Simulation summary

We ran hybrid DFT (HSE06) on W substituting for Ag in AgAlS2 (space group P3m1) (1 in 9) and found that its theoretical largest energy gap near the Fermi level is 0.861 eV, its theoretical occupied-unoccupied gap is 0.861 eV, its net μ_spin per cell is 5 Bohr magnetons and its maximum atom-resolved spin moment is 2.547 Bohr magnetons. As measured, undoped AgAlS2 (chalcopyrite, I-42d) has a band gap of 3.13 eV.